We ran r2SCAN+U+rVV10 on NiSn(BO3)2 (space group R-3) and found that its shear modulus of elasticity is 94 GPa and its Young modulus is 242 GPa.
When YSc₂Si₄ (space group Immm, No. 71) is calculated with r2SCAN, the shear modulus of elasticity is 69 GPa and the Young modulus is 170 GPa.
When Y₆Cu₂Ag (space group Immm, No. 71) is calculated with r2SCAN+rVV10, the mean atomic volume is 25.5 Å³/atom.
When a substitutional Ag impurity at the Sn site (Ag_Sn) in SnGeTe₂ (space group Pm, No. 6) is calculated with a hydrogen-like model (on r2SCAN+rVV10's band mass) (remark: a hydrogen-like estimate), the acceptor charge transition level referenced to the VBM is 0.00 eV and the ionisation energy of the defect's deepest level with respect to the closer band edge is 0.00 eV.